RPBE gives an isolated Pd adatom on Ta(100) (remark: the same calculation in r2SCAN+rVV10 missed its lab check on metal adatoms) an adsorption energy from the free atom (negative if bound) of -4.558 eV.
PBEsol predicts that a single adatom of Co on Cu(111) with one quarter of its top-layer sites taken by Ga (remark: the same calculation in r2SCAN+rVV10 missed its lab check on metal adatoms; the added element's arrangement is assumed) has an adsorption energy from the free atom (negative if bound) of -3.293 eV.
RPBE predicts that an isolated Ge adatom on W(110) (remark: not checked against measurements) has an adsorption energy from the free atom (negative if bound) of -4.634 eV.
r2SCAN+rVV10 predicts that one adsorbed V atom on the bare (110) surface of InP (remark: this method missed its lab check on metal adatoms; the adatom is metastable, as it's lower once it enters or rearranges the surface; it lies within the top layers, so is no ordinary adatom; functionals disagree on its spin) has an adsorption energy from the free atom (negative if bound) of -3.260 eV.
r2SCAN+rVV10 predicts that an individual copper adatom on the surface of monolayer 1T-HfSe₂ (remark: this method missed its lab check on metal adatoms; may depend on the cell and k-mesh) has an adsorption energy from the free atom (negative if bound) of -2.899 eV.
rev-vdW-DF2 predicts that one adsorbed Pt atom on the bare (100) surface of TiC (remark: the same calculation in r2SCAN+rVV10 missed its lab check on metal adatoms) has an adsorption energy from the free atom (negative if bound) of -4.834 eV.
r2SCAN+rVV10 predicts that a single Au adatom on Ir(100) (remark: this method missed its lab check on metal adatoms) has an adsorption energy from the free atom (negative if bound) of -4.162 eV.
rev-vdW-DF2 gives an isolated S atom on the clean (101̄0) surface of wurtzite-phase ZnO (remark: not checked against measurements) an adsorption energy from the free atom (negative if bound) of -2.543 eV.
r2SCAN+rVV10 predicts that a single Mg adatom on Fe(100) (remark: this method missed its lab check on metal adatoms) has an adsorption energy from the free atom (negative if bound) of -1.616 eV.
RPBE gives one adsorbed Mn atom on a (111)-oriented Rh substrate compressed by 3% along both in-plane directions (remark: the same calculation in r2SCAN+rVV10 missed its lab check on metal adatoms) an adsorption energy from the free atom (negative if bound) of -3.016 eV.
RPBE predicts that isolated Ni_ad on Ti(0001) (biaxial tension, ε = 3%) (remark: the same calculation in r2SCAN+rVV10 missed its lab check on metal adatoms; the adatom is metastable, as it's lower once it enters or rearranges the surface) has an adsorption energy from the free atom (negative if bound) of -4.337 eV.
RPBE predicts that an isolated Si adatom on V(110) (remark: not checked against measurements; the slab's magnetism may be an artefact) has an adsorption energy from the free atom (negative if bound) of -4.740 eV.
r2SCAN+rVV10 gives an adsorbed Mg monomer on clean TaN(100) (cubic, distorted) (remark: this method missed its lab check on metal adatoms; the slab's magnetism may be an artefact; a soft, vacancy-free slab, unlike the real crystal) an adsorption energy from the free atom (negative if bound) of -1.334 eV.
rev-vdW-DF2 predicts that a single Ti adatom on TiN(111), with a full layer of NH in the places of the next N (remark: the same calculation in r2SCAN+rVV10 missed its lab check on metal adatoms; it has partly or wholly broken a bond of the surface; an idealized termination) has an adsorption energy from the free atom (negative if bound) of -6.448 eV.
rev-vdW-DF2 gives a single Cr atom adsorbed on monolayer hexagonal BN (remark: the same calculation in r2SCAN+rVV10 missed its lab check on metal adatoms) an adsorption energy from the free atom (negative if bound) of -0.246 eV.
RPBE gives a single Al adatom on Pt(111) under 3% of biaxial compression (remark: the same calculation in r2SCAN+rVV10 missed its lab check on metal adatoms; probably depends on the cell's size) an adsorption energy from the free atom (negative if bound) of -4.328 eV.
RPBE gives an isolated W adatom on Nb(110) (remark: the same calculation in r2SCAN+rVV10 missed its lab check on metal adatoms) an adsorption energy from the free atom (negative if bound) of -5.572 eV.
RPBE gives a single Sn adatom on bare CoSi2(111), ending in a Si-Co-Si trilayer (remark: the same calculation in r2SCAN+rVV10 missed its lab check on metal adatoms) an adsorption energy from the free atom (negative if bound) of -3.865 eV.
RPBE gives one adsorbed Al atom on a (111)-oriented Ni substrate compressed by 1.5% along both in-plane directions (remark: the same calculation in r2SCAN+rVV10 missed its lab check on metal adatoms) an adsorption energy from the free atom (negative if bound) of -3.472 eV.
r2SCAN+rVV10 gives a single adatom of Mo on Al(111) with one quarter of its top-layer sites taken by Si (remark: this method missed its lab check on metal adatoms; the adatom is metastable, as it's lower once it enters or rearranges the surface; the added element's arrangement is assumed) an adsorption energy from the free atom (negative if bound) of -3.663 eV.
RPBE predicts that an isolated Pb adatom on H-covered Ru(0001) (1 ML H, fcc sites) (remark: the same calculation in r2SCAN+rVV10 missed its lab check on metal adatoms) has an adsorption energy from the free atom (negative if bound) of -2.427 eV.
HSE06+D3(BJ)//r2SCAN+rVV10 predicts that an isolated Ir atom on a single MoSe₂ layer (remark: the same calculation in r2SCAN+rVV10 missed its lab check on metal adatoms) has an adsorption energy from the free atom (negative if bound) of -2.852 eV.
PBEsol predicts that an isolated Sb adatom on Ag(100) (remark: not checked against measurements) has an adsorption energy from the free atom (negative if bound) of -3.493 eV.
RPBE gives one adsorbed Au atom on the bare (100) surface of TaC (remark: the same calculation in r2SCAN+rVV10 missed its lab check on metal adatoms) an adsorption energy from the free atom (negative if bound) of -2.127 eV.